DFT results

| Compound | Case | Functional | Remark | Result |
|---|---|---|---|---|
| elemental silicon-I | Se-Pt pair (Se_Si–Pt_Si), charge +1, spin 1/2, about C1 symmetry, nucleus: Si with 1 Pt at 2.32 Å and 3 Si at 2.33 to 2.41 Å, 2.32 Å from the atom with the most spin | DD-PBE0 on HSE06 geometries | sensitive to the k-mesh; rough, as it's sensitive to the k-mesh; the isotropic part lacks core polarization | isotropic ²⁹Si hyperfine parameter A_iso -41.8 MHz; b(²⁹Si) (A∥ = a + 2b) -9.23 MHz |
| aqueous Ge-Ge bond cleavage of Ge(OH)-Ge by OH⁻, ten-atom germanium cage capped with H, corner site, as on the (111) face (cluster model) | 3 additional explicit water molecules, 1 M etchant, direct pathway without adduct formation | ωB97M-V/C-PCM//B3LYP-D4 | this method missed its lab check; the change with temperature is unreliable; ωB97M-V's barriers for Ge and SiGe are far above those from measured etch rates | log10 of the Eyring rate constant per bond (s⁻¹) at 80 °C and 1 M etchant -0.6 |
| reactant-side complex (gas-phase protolysis, Sc(CH3O)Cl2 + CH3OH → Sc(CH3O)2Cl + HCl) | in the singlet electronic state | ωB97M-V//ωB97X-D3(BJ) | not checked against measurements | relative enthalpy at 298 K (vs. separated reactants) -122.1 kJ mol⁻¹ |
| alpha-gallium mononitride | Be-P pair (Be_i–P_N), charge +1, spin 1/2, about Cs symmetry, nucleus: Ga with 3 N at 1.92 Å and 1 P at 2.24 Å, 4.3 Å from the atom with the most spin | r2SCAN on HSE06 geometries | this charge is never the stable one | CQ(⁶⁹Ga) 23.6 MHz; net spin within the atom's Voronoi cell 0.025 electrons |